compound & space group & case & functional & remark & total energy with respect to the P3m1 configuration with 33% unlike-atom pairs [meV per atom] \\
\hline
trigonal Pt$_{3}$SeS$_{3}$Te$_{2}$ & P3m1, #156 & P3m1 site ordering, fraction of unlike pairs = 67% & OFR2 & doubtful: it includes the strain energy of another functional's geometry & -7.100 \\
LiGeBiSe3 & Cm & - & PET-MAD-S 1.6 (machine-learned potential) & - & 12.04 \\